Calculated properties

optB86b-vdW gives rhombohedral CsGeBr3 (R3m, No. 160) a net magnetic moment of 0.00 μB/atom.